## diamond cubic silicon, hydrogen in an interstitial position adjacent to substitutional palladium, total magnetic moment 1 μB for q = 0 and 0 μB for q = -1
DFT-HSE06 results
remark: the spin is unsure; other motions may carry the capture; one vibration describes it poorly; such barriers missed their lab check, and real ones can be far lower
Marcus capture barrier (hole capture at charge -1): 0.50 eV

## monoclinic hafnium oxide (space group P2₁/c), magnesium incorporated on the hafnium sublattice, total magnetic moment 1 μB for q = -1 and 0 μB for q = -2
HISS results
remark: one charge is never the lowest (negative U); the carrier changes its orbital on the way; the host also self-traps holes; such barriers missed their lab check, and real ones can be far lower
Marcus capture barrier (hole capture at charge -2): 0.00 eV

## α-quartz SiO2 (space group P3221), interstitial N, net spin 1 μB at charge -2 and 0 μB at charge -3, in a metastable form at charge -2
DFT-r2SCAN results
remark: one charge is never the lowest (negative U); an unsure charge correction; the carrier moves to other atoms on the way, and a lower barrier may exist; one vibration describes it poorly; such barriers missed their lab check, and real ones can be far lower
Marcus capture barrier (hole capture at charge -3): 1.01 eV